Calculated properties

| Crystal | Space group | System | Functional | Remark | Result | experiment |
|---|---|---|---|---|---|---|
| TiMo4 | R-3m | - | r2SCAN+SOC | - | density of states within about 0.4 eV of the Fermi level 0.566 states/eV per atom | - |
| tungstic oxide | P4̄2₁m | Au atom occupying a W lattice site, doped with 25% gold | r2SCAN+rVV10 | doubtful | net spin moment of the cell 1 μB; largest spin moment on one atom 0.228 μB | - |
| InGa₅Se₅S | Cm | - | r2SCAN+D3(BJ) | - | hole mass (harmonic mean over directions) 0.316 m_e | - |
| (100) ErFe₂Si₂ surface | I4/mmm | 7.8 Å slab | PBEsol+DMFT | - | largest lasting moment of a d shell in the paramagnet 1.392 μB; largest instantaneous moment of a d shell 2.056 μB; mass enhancement of the quasiparticles 2.607 | - |
| InAlP₂ | Aem2 | Pb atom occupying an In lattice site (site 1 of 2), on 1 of 8 sublattice sites | HSE06 | - | calculated widest gap near the Fermi level 0.859 eV; calculated gap between filled and empty levels 0.000 eV | Al0.5In0.5P (alloy, F-43m): smallest direct gap = 2.61 eV (film, 6e+17 carriers per cm³, p-type cladding layer in laser structure, photoreflectance) |
| (110) TiNi₄ surface | I4/m | 15.9 Å slab | HSE12s | - | density of states within about 0.2 eV of the Fermi level 0.628 states/eV per atom | - |
| AlB₂N₃ | Pm | neutral N self-interstitial, 48 atoms/cell | r2SCAN | - | net spin moment of the cell 1 μB; largest spin moment on one atom 0.416 μB | - |
| tau4-FeAl₃Si₂ | Pbcn | Ga atom occupying a Si lattice site, on 1 of 8 sublattice sites | PBEsol | - | density of states within about 0.4 eV of the Fermi level 0.278 states/eV per atom | - |
| Y₄RhAl | F4̄3m | - | HSE06 | - | density of states within about 0.4 eV of the Fermi level 0.604 states/eV per atom | - |
| NdOBr | P4/nmm | - | rev-vdW-DF2 | - | lattice constant a 4.017 Å; lattice constant c 7.443 Å; density 6.639 g/cm³; mean distance to the nearest neighbour 2.618 Å; mean distance from Br to its 17 nearest neighbours 3.521 Å | a = 4.024 Å (PbFCl type) |
| Pb₃Sn₂Se₂Te₃ | R3m | - | PBEsol | doubtful: the gap is so narrow that the bands may be crossed or inverted | calculated band gap 0.13 eV | - |
| SnReS₄ | Pmma | 2D slab, 1L | rev-vdW-DF2 | - | density of states within about 0.2 eV of the Fermi level 0.421 states/eV per atom | - |
| Zn₃Ga₅ | R3̄m | neutral Ga vacancy (next to 2 Ga and 4 Zn), 32 atoms/cell | HISS | - | density of states within about 0.4 eV of the Fermi level 0.299 states/eV per atom | - |
| (010) ZrTa₂C₃ surface | C2/c | 9.6 Å slab | r2SCAN+rVV10+SOC | doubtful: it includes the strain energy of another functional's geometry | surface energy 3.59 J/m2 | - |
| (112̄0) MgY₂GeO₆ surface | R3̄ | 10.8 Å slab | vdW-DF3-opt1 | - | calculated smallest direct gap 3.444 eV | - |
| (112̄0) Pd₂NiGe₄ surface | R3̄m | 7.7 Å slab | HSE12s | - | work function 4.68 eV | - |